Computed values

W (Im-3m), vacancy-trapped iodine, relative to the vacancy-free host, I adjacent to 14 W, HI as I source and H2 as by-product by r2SCAN meta-GGA (remark: not checked against measurements) => E_sol (no ZPE) 5.34 eV, heat of solution with zero-point correction 5.36 eV
Zn + Os system (two neutral atoms in free space), spin treatment: unrestricted, state: lowest found by scalar-relativistic r2SCAN => 2M_S at R = 0.8 Å 0.00, 2M_S at R = 0.9 Å 0.00, 2M_S at R = 1 Å 0.00, 2M_S at R = 1.1 Å 0.00, 2M_S at R = 1.2 Å 0.00, 2M_S at R = 1.3 Å 0.00
Σ5 (210)[001] symmetric tilt grain boundary in fcc Cu, uniaxial strain along the GB normal at 0 K with no lateral strain, 30-site bicrystal supercell, shortest dimension 3.6 Å, 12 Å between GBs, E_cut = 450 eV, zero strain at the clean bicrystal length, positive in tension by RPBE => axial stress at an applied strain of 18% 14.8 GPa
Ir (Fm-3m), Re substituting for Ir at the unstable stacking fault for 1/6[11-2] slip on (111) by PBEsol on r2SCAN geometries (remark: not checked against measurements) => segregation energy at the site closest to the fault plane (negative = bound) 0.102 eV, segregation energy at the lowest-energy site near the fault (negative = bound) -0.125 eV
clean Al(111) surface after uptake of 14.5 S atoms/nm², 0.83 nm^2 surface supercell by RPBE//r2SCAN+rVV10 (remark: a rebuilt layer, which a real surface needn't reach; r2SCAN+rVV10 missed its lab check on level shifts) => WF 3.95 eV, work function change relative to the unmodified surface -0.07 eV
Cl-covered Si(001)-2×1, reaction GeH2(g) + Cl* → GeH2Cl* (insertion in a surface bond) at a surface Si atom, periodic surface cell, 2.36 nm² by transition-state theory on RPBE//r2SCAN+rVV10 (remark: not checked against measurements) => log10 r (r in s⁻¹ per free site), from the gas phase at 1 Torr and 400 °C -1.8, log10 r (r in s⁻¹ per free site), from the gas phase at 1 Torr and 600 °C -1.0, log10 r (r in s⁻¹ per free site), from the gas phase at 1 Torr and 800 °C -0.4, log10 r (r in s⁻¹ per free site), from the gas phase at 1 Torr and 1000 °C 0.0
monoclinic P21/c phase of HfO2 with 1.56% uncompensated vacancies on the O sublattice, lattice-matched to the (111) plane of the polar phase at +2% biaxial strain, in its own lowest-energy orientation, Hf32O63 supercell by r2SCAN+rVV10 => average Z*_Born(Hf) 5.12 e, average Z*_Born(O) -2.60 e
O_i in a-InGaZnO4 (quench rate 3 K/ps), at a site where it rests at charge 0 as a peroxide ion, with O bonded to Ga at 1.93 Å, Ga at 1.94 Å, and O bonded to In at 2.25 Å, Zn at 2.38 Å, Fermi level at the conduction band minimum, against ½O2 by HSE06 hybrid DFT (remark: a learned potential made the glass; not checked against measurements, and a related check on crystals missed; one site in one model) => defect formation energy E^f[X^q] for q = 0 1.01 eV, defect formation energy E^f[X^q] for q = -2 -0.59 eV
Al3Sc (Pm-3m), Cu on Sc's site by r2SCAN meta-GGA (remark: not checked against measurements) => E_sol(Cu), μ_Cu = E_bulk(Cu), μ_Sc = E_bulk(Sc) 2.76 eV
Sc + Hf system (two neutral atoms in free space), spin treatment: unrestricted, state: lowest found by scalar-relativistic r2SCAN => 2M_S at R = 0.7 Å 1, 2M_S at R = 0.8 Å 3, 2M_S at R = 0.9 Å 3, 2M_S at R = 1 Å 1, 2M_S at R = 1.1 Å 3, 2M_S at R = 1.2 Å 3
AlN, point defect Ru(i), at the energy minimum of the migration path by HSE06 hybrid DFT (remark: a rival form or path lies close; not checked against measurements) => relaxation volume ΔV_rel of the +2 charge state, Fermi energy at the valence band edge 10.9 Å^3, ΔV_rel (q = +2, EF = EC) 24.9 Å^3
In-Ga-Zn oxide (amorphous, 2:1:1 metal atomic ratio), Zn atom (bonded to 4 O; 3.08 Å from the defect) at an O vacancy (charge +2; the missing O was bonded to 1 In and 2 Ga; nearest metals In at 2.0 Å, Ga at 2.6 Å, Ga at 2.7 Å, Zn at 3.1 Å and Zn at 3.3 Å) by r2SCAN meta-GGA (remark: such values missed their lab check; a learned potential made the glass) => ⁶⁷Zn quadrupolar coupling constant C_Q 22.5 MHz, ηQ 0.82
BaNi12B6 (R-3m), r2SCAN-relaxed structure by r2SCAN + spin-orbit coupling + Boltzmann transport with a constant relaxation time (remark: the same calculation in r2SCAN missed its lab check on Hall coefficients for a constant mean free path; a component's sign depends on the scattering that is assumed) => ordinary Hall effect (OHE) coefficient in a weak a-axis magnetic field at 295 K (negative for electrons) -1.38 ×10⁻¹⁰ m³/C, ordinary part of the weak-field Hall coefficient at 295 K for H//c (RH < 0 if electron-like) 0.029 ×10⁻¹⁰ m³/C, orientationally averaged weak-field ordinary Hall coefficient at 295 K -0.910 ×10⁻¹⁰ m³/C
Mo3P (I-42m) by r2SCAN+rVV10//rev-vdW-DF2 (remark: not checked against measurements) => ΔHf(298 K) from Mo(s) and P(s, black), harmonic approximation -0.371 eV atom⁻¹
the gas-phase oxidative addition CoCl2 + HCl → CoHCl3 by PBE0-D3(BJ)//ωB97X-D3(BJ) (remark: the same calculation in ωB97M-V missed its lab check on transition metals' reaction enthalpies; spin-contaminated; a species has a lower, rearranged form) => enthalpy of reaction at 298 K 197.5 kJ/mol
Si dangling bond with mixed back-bonding (two C, one N) near nitrided-SiO2-covered 4H-SiC(11-20), 0.6 Å into the 4H-SiC from interface 1, total charge 0, reaction: Si-H + HCl → Si-Cl + H2 by r2SCAN + harmonic transition-state theory (remark: one path at one site in one model; only H's modes are counted; no tunnelling; not checked against measurements) => KIE (kH/kD) of the forward reaction at 125 °C 2.7, KIE (kH/kD) of the forward reaction at 400 °C 2.0, kr,H/kr,D at 125 °C 2.6, kr,H/kr,D at 400 °C 2.2
Ti2Ni2In (P42/mnm), r2SCAN structure by PBEsol + Boltzmann transport with a constant mean free path (remark: not checked against measurements) => [ρ(B) − ρ(0)]/ρ(0) (orbital, B ⊥ J, mean of three axes, Bλ = 100 T nm) 2.3 %, [ρ(B) − ρ(0)]/ρ(0) (orbital, B ⊥ J, mean of three axes, Bλ = 1000 T nm) 36 %, three-axis-averaged longitudinal orbital magnetoresistance at Bλ = 100 T·nm 1.5 %, three-axis-averaged longitudinal orbital magnetoresistance at Bλ = 1000 T·nm 20 %
gas-phase electron-impact dissociative ionization MnOF + e⁻ → O⁺ + MnF + 2e⁻ by B2GP-PLYP-D3(BJ)//ωB97X-D3(BJ) (remark: not checked against measurements) => 0 K thermochemical limit for the reaction 17.43 eV
GaN, point defect V(N), charge 0, spin 1/2, about Cs symmetry, nucleus: N with 4 Ga at 1.94 to 1.95 Å, 3.82 Å from the atom with the most spin, mean of 2 alike by PBEsol on HSE06 geometries (remark: the sign means little, as η is near 1) => ¹⁴N quadrupole coupling constant e²qQ/h 0.34 MHz
BN (F-43m), slip by 1/2[1-10] on the (111) plane, shuffle-set slip, εzz = +3% (z along the slip-plane normal), with the work term for the corresponding constant stress by HSE06 on r2SCAN geometries (remark: not checked against measurements; the crystal is soft or unstable, so it depends on the cell's height) => unstable stacking-fault energy, relaxed only along the normal 6861 mJ/m²
wurtzite-type GaN containing Ge at 6.25% of cation sites and charge-balancing cation vacancies at 2.08% of cation sites, no applied stress, one SQS realization with cell contents Ga44Ge3N48 by r2SCAN meta-GGA (remark: not checked against measurements) => longitudinal bulk acoustic wave velocity along the c axis, open circuit 8.03 km/s
initially clean wurtzite ZnO(10-10) surface after adsorption of 6.0 HCl molecules per nm², reaction HCl(g) → HCl(surface, split or whole), 1.34 nm^2 surface supercell by r2SCAN+rVV10 (remark: not checked against measurements) => average ΔE of reaction over the coverage range from zero to the present coverage -2.04 eV, mean energy change of the reaction on going from 4.5 nm⁻² to this coverage -1.35 eV
pristine TiN (100) facet, C atom (in C3H5O2; bonded to 2 O and C) of reacted EtCOOH (split into C3H5O2 (on Ti) and H (on Ti)), adsorbed at a surface density of 0.86 × 10¹⁴ per cm² by PBEsol ΔSCF on r2SCAN+rVV10 geometries (remark: not checked against measurements; other products may be lower) => C 1s binding energy shift relative to C bonded to 2 O and C in gas-phase propionic acid, after adding the work function of the adsorbate-free surface -4.48 eV
aqueous oxidation of the Si-Si bond of Si(OSiH3)2(SiH3)-SiH3 (a cluster model of silicon under its native oxide) by peracetic acid, stepwise oxidative pathway, 1 M etchant, 3 added explicit waters by ωB97M-V/SMD//B3LYP-D4 (remark: this method missed its lab check) => Gibbs free energy of the reactant complex relative to the separated reactants at 25 °C 27.8 kJ/mol, G_rel of the 1st TS (Si–O formation with 3-fold H transfer, 25 °C, separated reactants as reference) 71.4 kJ/mol, Gibbs free energy of the intermediate (adduct) relative to the separated reactants at 25 °C 71.1 kJ/mol, TS2 free energy at 25 °C referenced to infinitely separated reactants (Si-O bond making, Si-Si and O-O bond breaking) 88.1 kJ/mol, free energy of the product complex with respect to the isolated reactants at 25 °C -526.4 kJ/mol